DFT results

orthorhombic ZnCs₂Si (No. 63), biaxially strained by -1% in the (001) plane | PBEsol | hole effective mass mh* harmonically averaged over directions: 0.436 m0 | strain energy: 0.629 meV per atom | average in-plane normal stress (+ tensile, − compressive): -0.286 GPa
rhombohedral Hg₂Cd₅Te₇ (No. 160) | Stillinger-Weber (force field) (remark: without LO-TO splitting) | highest-frequency Γ mode without LO–TO splitting: 203 cm-1
Ni5TlP (P4/mmm) | SevenNet-l3i5 (machine-learned potential) | V/N: 12.8 Å3/atom
Li8Ge (I4/mmm) | PET-OMat-S (machine-learned potential) | GH: 6.75 GPa | VRH-averaged elastic modulus E: 18.15 GPa | elastic stiffness constant C11: 38.61 GPa | elastic stiffness constant C12: 4.21 GPa | elastic stiffness constant C13: 11.57 GPa | elastic stiffness constant C33: 44.81 GPa
cubic TlAgPdZr (No. 216) | OFR2 | V/N: 18.5 Å3/atom
rhombohedral Ge₆SnSe₈ (No. 148) | r²SCAN+rVV10 | ΔHf: -0.20 eV per atom
trigonal SnS₂O₆ (No. 164) | DD-RSH-CAM | calculated VBM–CBM gap: 6.18 eV
CrGaF6 (P-3) | vdW-DF2 (remark: doubtful: it includes the strain energy of another functional's geometry) | configurational energy (R3̄ ordering taken as zero): -1.160 meV per atom
tetragonal RuTa₃ (No. 123), biaxially strained by -0.75% in the (001) plane | PBEsol | calculated VBM–CBM gap: 0.00 eV
rhombohedral Pb₂Rb₂AsP (No. 160), cell parameters taken from Cs₂Pb₂AsP | evGW0@r²SCAN | calculated VBM–CBM gap: 0.42 eV
triclinic FeGe₂F₆ (No. 2), (001) in-plane biaxial strain of -3%, no out-of-plane cell relaxation | HSE06 | highest spin magnetic moment among all atomic sites: 3.736 Bohr magnetons
Cu3AgPd5 (I-4m2) | PET-OMAD-S (machine-learned potential) | lowest Γ-point phonon frequency excluding acoustic modes (imaginary reported as negative): 51.16 cm-1
WPd3Cu2 (P4/mmm), +1% biaxial strain in the (001) plane | PET-OMAD-S (machine-learned potential) | strain energy: 1.485 meV per atom | average in-plane normal stress (+ tensile, − compressive): 1.779 GPa
Ta2HfS2Se4 (P3m1), at 3 GPa | EV93 | calculated VBM–CBM gap: 0.00 eV
rhombohedral indium gallium zinc oxide (No. 160), biaxially strained by -1.5% in the (112̄0) plane | BLYP | strain energy: 4.011 meV per atom | average in-plane normal stress (+ tensile, − compressive): -3.295 GPa
triclinic C₅₀H₅₆F₄N₄O₂ (No. 2) | rVV10 | V/N: 8.8 Å3/atom